Calculated properties

[r2SCAN+rVV10] OH-terminated α-cristobalite SiO2(101) (4.9 single silanols/nm²), etch step (*O)SiF3 + HF(g) + NH3(g) → *OH + NH3(g) + SiF4(g) (HF breaking the last Si-O back bond, with NH3 as the proton's relay; once the site has reacted with 2 HF), cell area 1.63 nm² (remark: not checked against measurements): energy of the separated products relative to the separated reactants = -0.16 eV, reaction energy to the adsorbed products, referenced to the separated reactants, excluding desorption = -1.08 eV, desorption energy of the two gaseous products together = 0.92 eV
[rev-vdW-DF2//r2SCAN+rVV10] NH2/NH-terminated β-Si3N4(10-10) (4.5 NH2/nm², 4.5 NH/nm²), etch step (*N)SiF3 + H2O(g) → *NH + SiF3(OH)(g) (H2O breaking the last Si-N back bond; once the site has reacted with 2 HF; the site also has a dative bond to *NH2), in-plane cell area of 1.32 nm² (remark: not checked against measurements; the by-product is still bonded): E(adsorbed products) − E(separated reactants) = -1.05 eV, desorption energy E_des of the volatile product = 1.00 eV
[rev-vdW-DF2] loss of one H atom from adsorbed CH3OH to the Rh(111) surface, leaving CH3O* and H*, at a fluorine precoverage of 11.9 atoms per nm², A = 1.01 nm² (remark: not checked against measurements): energy change of the surface reaction, each species adsorbed on its own = 1.39 eV
[r2SCAN on r2SCAN+rVV10 geometries] amorphous SiOCN containing 11 atomic percent hydrogen (modeled as Si40O40N18C10H14), reaction Si-C + HBr → Si-Br + H-C of one molecule with one Si-C bond, for one representative 1.84 Å Si–C bond, attacked Si coordinated by 1 O and 3 C, leaving C by 2 H and 2 Si, at 105°, 109° and 114° to the breaking bond (remark: the same calculation in r2SCAN+rVV10 missed its lab check on reaction energies; the glass is a bond-switching model): energy change on reaction, starting from the free gas and the gas-free glass (negative when favoured) = 1.15 eV